Task: estimate the DFT-HSE06 result for rhombohedral ruthenium aluminum chloride RuAlCl6 (R-3m, rhombohedral) (remark: not the ground state).
Answer: net magnetic moment μ 0.00 μB/atom

Task: estimate the LAK result for tetragonal intermetallic TaNi2Cu (I4/mmm, tetragonal) (cell parameters taken from HfNi2Cu).
Answer: net magnetic moment μ 0.02 μB/atom

Task: estimate the DFT-r2SCAN result for FeGa (P6/mmm).
Answer: net magnetic moment μ 1.00 μB/atom

Task: estimate the DD-RSH-CAM result for CrCdGaF6 (P312).
Answer: net magnetic moment μ 0.33 μB/atom

Q: What does DFT-HSE06 give for monoclinic iron germanide Fe5Ge (C2/m, monoclinic)?
A: The net magnetic moment μ is 2.36 μB/atom.

Q: What does DFT-r2SCAN give for cubic manganese monogermanide (MnGe) (P213, cubic) (at 15 gigapascals)?
A: The net magnetic moment μ is 1.06 μB/atom.
As measured, MnGe (B20, P213) at ambient pressure has a saturation moment per atom of 0.95 μB (in a saturating field, 5 K, approximate; field-induced technical saturation above about 13 T, helimagnet, magnetization curves).

Q: What does MS-B86bl give for rhombohedral Mo2TiS3Se3 (R3, rhombohedral) (cell parameters taken from Zr2TiS3Se3)?
A: The net magnetic moment μ is 0.44 μB/atom.

Q: What does DFT-HSE06 give for Hf4Fe (I4/m) (at 6 GPa)?
A: The net magnetic moment μ is 0.01 μB/atom.